Calculated properties

- Ca$_{3}$AsN (No. 62), (001) facet: r2SCAN surface formation energy 0.9 J m⁻²
- K$_{3}$TiS$_{3}$ (No. 12), (11$\bar{1}$) facet: r2SCAN surface formation energy 0.3 J m⁻²
- K$_{2}$Pd$_{3}$S$_{4}$ (No. 70), (001) facet: r2SCAN surface formation energy 0.1 J m⁻²
- LiSiB (F-43m), (111) surface: r2SCAN+rVV10 (remark: may be polar) surface formation energy 2.0 J m⁻²
- MgZn$_{2}$P$_{2}$ (No. 164), (0001) facet: r2SCAN+rVV10 surface formation energy 0.7 J m⁻²
- Ta$_{2}$MnFe$_{3}$ (No. 194), (10$\bar{1}$3) facet: r2SCAN surface formation energy 2.8 J m⁻²
- Nb$_{4}$Ru (No. 12), (310) facet: r2SCAN surface formation energy 2.6 J m⁻²
- HfZr$_{4}$O (No. 15), (301) facet: r2SCAN+rVV10 surface formation energy 2.1 J m⁻²
- In$_{5}$Bi$_{3}$ (No. 140), (110) facet: r2SCAN+rVV10 surface formation energy 0.5 J m⁻²
- ZnMnTe$_{2}$ (No. 160), (11$\bar{2}$0) facet: r2SCAN+rVV10 surface formation energy 0.5 J m⁻²
- CaAl2Si2-type BaMg$_{2}$As$_{2}$ (No. 164), (10$\bar{1}$1) facet: r2SCAN+rVV10 surface formation energy 0.6 J m⁻²
- Sc$_{4}$GeTe$_{3}$ (No. 65), (201) facet: r2SCAN+rVV10 surface formation energy 0.7 J m⁻²
- ScPt$_{2}$B (No. 180), (10$\bar{1}$0) facet: r2SCAN surface formation energy 1.9 J m⁻²
- orthorhombic LuAlO$_{3}$, (121) facet: r2SCAN surface formation energy 1.7 J m⁻²
- Cd$_{4}$SiSe$_{6}$ (No. 9), (110) facet: r2SCAN+rVV10 surface formation energy 0.5 J m⁻²
- NbMoN$_{2}$ (No. 59), (001) facet: r2SCAN surface formation energy 1.8 J m⁻²
- AgZnInTe3 (C2221), (011) surface: r2SCAN+rVV10 surface formation energy 0.4 J m⁻²
- beta-DyAl$_{3}$, (0001) facet: r2SCAN surface formation energy 1.4 J m⁻²
- BiScS$_{2}$ (No. 15), (20$\bar{1}$) facet: r2SCAN+rVV10 (remark: perhaps lowered by a distortion) surface formation energy 0.6 J m⁻²
- CuGa$_{3}$(NO$_{2}$)$_{4}$(NO$_{3}$)$_{16}$ (No. 5), (10$\bar{1}$) facet: r2SCAN+rVV10 surface formation energy 0.2 J m⁻²
- GdPdCu$_{4}$ (No. 216), (100) facet: r2SCAN surface formation energy 1.6 J m⁻²
- LaCuSb2 (P4/nmm), (201) surface: r2SCAN (remark: perhaps lowered by a distortion) surface formation energy 0.8 J m⁻²
- AgScSe$_{2}$ (No. 156), (01$\bar{1}$3) facet: r2SCAN+rVV10 (remark: perhaps lowered by a distortion) surface formation energy 0.6 J m⁻²
- Sc2CuGa3 (Pmm2), (102) surface: r2SCAN surface formation energy 1.2 J m⁻²
- stannite CuZn$_{2}$GaSe$_{4}$ (No. 121), (001) facet: r2SCAN+rVV10 surface formation energy 0.7 J m⁻²
- SmIr$_{3}$B$_{2}$ (No. 191), (20$\bar{2}$1) facet: r2SCAN surface formation energy 2.0 J m⁻²
- β′-MoO$_{3}$, (10$\bar{1}$) facet: r2SCAN+U+rVV10 surface formation energy 0.5 J m⁻²
- ScZrCoSi$_{2}$ (No. 12), (001) facet: r2SCAN surface formation energy 1.8 J m⁻²
- BaMn$_{2}$Si$_{2}$O$_{7}$ (No. 15), (111) facet: r2SCAN+U surface formation energy 0.9 J m⁻²
- Fe$_{7}$Al$_{12}$ (No. 2), (100) facet: r2SCAN surface formation energy 1.7 J m⁻²
- SrAg2SiS4 (I222), (010) surface: r2SCAN surface formation energy 0.3 J m⁻²
- CsPb$_{2}$I$_{5}$ (No. 140), (100) facet: r2SCAN+rVV10 surface formation energy 0.2 J m⁻²